When WSeO6 in P21 (using the WMoO6 cell parameters) is calculated with PBE (remark: doubtful: the gap is so narrow that the bands may be crossed or inverted), the theoretical smallest direct gap is 0.909 eV. When ScGaP in P-62m is calculated with PBEsol, the density is 4.845 g/cm³, the mean distance to the nearest neighbour is 2.608 Å, the lattice constant a is 6.943 Å, the lattice constant c is 3.587 Å and the mean distance from the Ga site to its 12 nearest neighbours is 2.890 Å. We ran PBEsol on SnSi2 in I-4m2 and found that its elastic constant C33 is 112.8 GPa, its elastic constant C44 is 52.85 GPa, its Poisson's ratio (Hill average) is 0.245, its Vickers hardness (empirical estimate) is 6.524 GPa, its longitudinal speed of sound in a polycrystal is 5.684 km/s and its transverse speed of sound in a polycrystal is 3.302 km/s. We ran PBE+rVV10L on rock-salt InAs in Fm-3m and found that its elastic constant C44 is 15.07 GPa, its Poisson's ratio (Hill average) is 0.323, its longitudinal speed of sound in a polycrystal is 3.866 km/s, its transverse speed of sound in a polycrystal is 1.978 km/s and its elastic Debye temperature is 230.7 K. In the lab, InAs (F-43m) shows a Poisson's ratio of 0.28 (polycrystal), a longitudinal speed of sound of 4.28 km/s and a transverse speed of sound of 2.35 km/s. In the lab, InAs (zincblende, F-43m) shows a Debye temperature of 251 K (0 K, from elastic constants). When SiGe in Pmma (+1.2% biaxial strain in the (100) plane) is calculated with PW91, the theoretical band gap is 0.17 eV. Measurements on Si0.5Ge0.5 (alloy, amorphous) find an optical gap of 1.43 eV (film, hydrogenated a-Si,Ge:H, about 50 at.% Ge, magnetron sputtered, Tauc plot). When Be2TeS in P-4m2 is calculated with PBEsol, the hole mass (harmonic mean over directions) is 0.326 m_e. We ran LDA on AlTaO4 in Pnc2 and found that its theoretical band gap is 3.54 eV. We ran LDA on ordered Sn0.5Ge0.5S in Pmn21 (strained +4.5% in shear between [001] and [010]) and found that its theoretical band gap is 0.63 eV. We ran PET-OMAD-S (machine-learned potential) on MgLi2I4 in P-42m and found that its volume is 35.1 Å³/atom. When MgZnO2 in Pmc21 (+0.8% uniaxial strain along [100]) is calculated with LDA (remark: doubtful), the hole mass (harmonic mean over directions) is 1.114 m_e. We ran rSCAN on Al3PAs2 in Cmc21 (+3% [010] uniaxial strain, lateral dimensions fixed) and found that its theoretical smallest direct gap is 2.120 eV. When ordered Hf0.5Ti0.5VO4 in Imm2 (biaxially strained by +1.6% in the (001) plane) is calculated with LDA, the lattice constant a is 6.529 Å, the lattice constant b is 6.600 Å, the lattice constant c is 5.830 Å, the density is 6.031 g/cm³, the mean distance to the nearest neighbour is 1.888 Å and the shortest distance from V to its first shell of neighbours is 1.856 Å. We ran r²SCAN on RuPd5Ge3 in Amm2 and found that its theoretical band gap is 0.00 eV. When Bi2Sb4Se2Te7 in C2/m (+0.8% uniaxial strain along [010]) is calculated with LDA, the volume is 30.9 Å³/atom. We ran optB88-vdW on C2Si3 in Cm (under uniaxial strain of -3.6% in the [100] direction) and found that its density of states within about 0.2 eV of the Fermi level is 0.110 states/eV per atom. When ordered Sn0.75Si0.25C in P-43m (biaxially strained by +1% in the (001) plane) is calculated with RPBE, the theoretical band gap is 1.55 eV. When Sn3Ge2Pb9 in R3m is calculated with PET-OMat-S (machine-learned potential), the volume is 39.1 Å³/atom. We ran PET-OMAD-S (machine-learned potential) on Cu2LaSi2 in I4/mmm (under uniaxial strain of +4.5% in the [110] direction) and found that its energy relative to the unstrained cell is 12.91 meV/atom and its uniaxial stress, positive in tension is 5.384 GPa. When TaLaBa2O6 in C2/m is calculated with CHGNet 0.3.0 (machine-learned potential), the volume is 16.6 Å³/atom. When an ultrathin sheet of ordered As2S1.5Te1.5 is calculated with HSE06@PBE, the theoretical smallest direct gap is 0.873 eV. When antimony selenide bromide in Pnma is calculated with PET-OMat-S+D3(BJ) (machine-learned potential), the lowest optical phonon at the zone centre (negative if imaginary) is 22.92 cm⁻¹. When CaSb2TiS6 in R3 is calculated with SevenNet-l3i5 (machine-learned potential), the lowest optical phonon at the zone centre (negative if imaginary) is 52.50 cm⁻¹. We ran PET-MAD-S 1.6 (machine-learned potential) on Ga3PAs2 in P3m1 (biaxially strained by +1% in the (0001) plane) and found that its lowest optical phonon at the zone centre (negative if imaginary) is 58.67 cm⁻¹. When ordered Cd0.5Zn0.5Te in P3m1 is calculated with PET-OMAD-S (machine-learned potential) (remark: without LO-TO splitting), the highest zone-center phonon is 176 cm-1.